Calculated properties

formula; theory; remark; shortest adsorbate-to-substrate Al–Co bond distance [angstrom]; minimum Al-Al bond length between adsorbate and surface [angstrom]; shortest adsorbate-to-substrate C–Co bond distance [angstrom]; shortest adsorbate-to-substrate C–Al bond distance [angstrom]; shortest adsorbate-to-substrate N–Al bond distance [angstrom]; C-H bond length of the adsorbed species [angstrom]
Al(CH2CHCH2)(N(CH3)2)2 adsorbate on the Al/Co-terminated CoAl(110) slab; rev-vdW-DF2; the program warned about an electronic state; 2.34; 2.88; 2.05; 2.36; 2.08; 1.16